[PBE0] zircon-type YVO₄ (remark: of the electrons alone, at long wavelengths): refractive index n = 1.93, linear birefringence = 0.176 [experiment: refractive index = 2.1 (tetragonal, single crystal, average index), size of the birefringence = 0.2225 (single crystal, at 633 nm, 298 K)]